Computed values

compound  symmetry  case  lab value  theory  remark  result
L12 Fe$_{3}$Pd  Pm-3m  -  -  DFT-PBE  -  net magnetization 2.14 μB/atom
hexagonal ScAgGe (10-10)  P-62m  9.8 Å film  -  DFT-PBEsol  -  calculated energy band gap 0.00 eV
hexagonal HfWN$_{2}$  P-6m2  substitutional O on the N site, 12.5% O  -  DFT-PBEsol  -  density of electronic states g(E) within roughly 0.4 eV on either side of the Fermi level 0.305 states/eV per atom
Ca6AuMg  C2/m  (100) surface, 11.8 Å film  -  DFT-PBE  -  average nearest-neighbor distance 3.000 angstrom; extent of the slab's atomic coordinates along the surface normal 10.95 angstrom; closest atom–atom distance 2.742 angstrom
rhombohedral LiMgH$_{3}$ (11-20)  R3c  5.0 Å film  -  PBE+D3  -  E$_{vac}$ − E$_{VBM}$ 5.36 eV
rhombohedral ordered Ga$_{0.5}$Al$_{0.5}$As$_{0.75}$Sb$_{0.25}$ (11-20)  R3m  4.2 Å film  -  DFT (LDA)  doubtful: it includes the strain energy of another functional's geometry  specific surface energy 0.62 J m⁻²
3R-TaS2  R3m  sheet, 2 layers  -  PBE+D3(BJ)  -  average nearest-neighbor distance 2.470 angstrom; vertical distance between the top and bottom atoms 9.121 angstrom; mean interlayer distance 5.979 angstrom
MnP$_{2}$SnS$_{6}$  -  free-standing 2D crystal  -  DFT-PBE  -  net magnetization 0.50 μB/atom
alpha-zinc diphosphide (001)  -  13.8 Å film  -  DFT-PBEsol  -  specific surface energy 0.60 J m⁻²
zincblende zinc telluride (110)  -  13.1 Å film  surface energy 0.56 J/m² ((110) face, fracture energy, fracture experiments)  PBE+D3  doubtful: it includes the strain energy of another functional's geometry  specific surface energy 0.43 J m⁻²
β-FeB  Pnma  (001) surface, 8.0 Å film  FeB (Pnma): work function 3.6 eV  DFT-PBE  -  work function Φ 4.69 eV
hexagonal NbW$_{2}$SnS$_{8}$  P-6m2  neutral S vacancy (site 1 of 4), 36-atom cell  -  GFN1-xTB (tight binding)  doubtful: it relaxed to a cell whose proportions differ from the given one's by over 8%  density of electronic states g(E) within roughly 0.4 eV on either side of the Fermi level 0.313 states/eV per atom
monoclinic Pt$_{3}$Ni$_{5}$Si$_{8}$  Pm  -  -  DFT-r2SCAN  -  density of electronic states g(E) within roughly 0.4 eV on either side of the Fermi level 0.287 states/eV per atom
trigonal PbSbAsO$_{6}$  P312  -  -  DFT-PBEsol  -  bulk modulus B 112 GPa
tetragonal ordered Mg$_{0.5}$Cd$_{0.5}$S (110)  P4/mmm  10.6 Å film  -  DFT-PBE  -  E$_{vac}$ − E$_{VBM}$ 4.84 eV
cubic diamond (carbon)  -  -  longitudinal speed of sound 18 km/s (diamond, 293 K), transverse speed of sound 12300 m/s, or 12.3 km/s (diamond), Debye temperature 1840 K (diamond, calorimetric, specific heat)  AM05  -  polycrystalline longitudinal sound velocity 18.05 km/s; transverse elastic wave velocity in the polycrystal 12.21 km/s; Debye temperature from elastic wave velocities 2232 K
δ-gallium selenide  -  free-standing 2D crystal, 1 layer  -  PET-OMAD-S+D3(BJ) (machine-learned potential)  -  cleavage energy E$_{cl}$ 0.47 J m⁻²
chalcopyrite magnesium silicon nitride  I-42d  substitutional Al on the Si site, 12.5% Al  -  DFT-PBEsol  -  unit-cell edge length a 4.616 angstrom; c 8.087 angstrom; ⟨d$_{NN}$⟩ (dopant site, 4-fold coordination) 1.873 angstrom; change in cell volume per atom 1.494 %
FeNi3B2  Fmm2  (110) surface, 3.6 Å film  -  DFT-PBEsol  not the ground state  work function Φ 4.66 eV
Ni7Ag  Fm-3m  -  -  DFT-r2SCAN  -  density of electronic states g(E) within roughly 0.4 eV on either side of the Fermi level 1.164 states/eV per atom; spin polarization near the Fermi level -76.94 %; largest local magnetic moment (spin contribution) 0.797 μB
rhombohedral ordered CdSe$_{0.2}$Te$_{0.8}$ (010)  R3m  6.8 Å film  -  DFT-PBEsol  -  E$_{vac}$ − E$_{VBM}$ 5.31 eV
tetragonal MgSc$_{2}$Ga$_{2}$  P4/mbm  substitutional Al on the Mg site, 1 in 6  -  DFT-PBEsol  -  unit-cell edge length a 7.120 angstrom; c 3.785 angstrom; ⟨d$_{NN}$⟩ (dopant site, 4-fold coordination) 2.830 angstrom; change in cell volume per atom -1.069 %
rhombohedral Nb$_{2}$CS$_{2}$  R-3m  -  -  r2SCAN+D3(BJ)  -  E$_{form}$ -1.10 eV per atom
Ga4Al2As5N  Pm  Ge substituting for Ga (site 2 of 4), 1 in 8  -  DFT-PBEsol  -  ΔE$_{sub}$ 0.77 eV
polar orthorhombic hafnium oxide (100)  Pca2$_{1}$  10.4 Å film  -  DFT-r2SCAN  -  E$_{vac}$ − E$_{VBM}$ 7.42 eV
LiI  Fm-3m  (001) surface, 14.8 Å film  LiI (Fm-3m): electron affinity 1.4 eV  LAK  -  EA 1.09 eV
rhombohedral Pt$_{4}$Bi$_{7}$Sb  R3  -  -  DFT-r2SCAN  -  calculated density 12.84 g/cm3; average nearest-neighbor distance 2.762 angstrom; unit-cell edge length a 9.468 angstrom; c 11.82 angstrom; average distance between Bi and its 4 nearest neighbours 2.850 angstrom; average distance between Sb and its 4 nearest neighbours 2.773 angstrom
monoclinic ordered H$_{2}$Mg$_{0.5}$Cd$_{0.5}$O$_{2}$  C2/m  free-standing 2D crystal, 1 layer  -  PBE+D3(BJ)  -  E$_{vac}$ − E$_{VBM}$ 4.21 eV
rhombohedral Ti$_{8}$C$_{5}$  R-3m  -  -  r2SCAN+D3(BJ)  doubtful: the average over energy may be far from the value at the Fermi level itself, and can even change the other way  density of electronic states g(E) within roughly 0.4 eV on either side of the Fermi level 0.460 states/eV per atom
monoclinic ordered Ga$_{0.4}$Al$_{0.6}$As$_{0.8}$Sb$_{0.2}$  Cm  substitutional Mg on the Al site (next to 3 As and 1 Sb), 1 in 9  -  DFT-PBEsol  -  calculated width of the largest electronic gap close to E$_{F}$ 0.330 eV; calculated highest occupied to lowest unoccupied eigenvalue gap 0.000 eV
orthorhombic ordered InTe$_{0.5}$S$_{0.5}$ (100)  Pmn2$_{1}$  4.3 Å film  -  DFT-PBEsol  -  calculated E$_{g}$ (direct) 1.393 eV
Al3BP4  P-43m  -  -  PET-OMat-S (machine-learned potential)  -  average volume per atom 18.3 Å³ per atom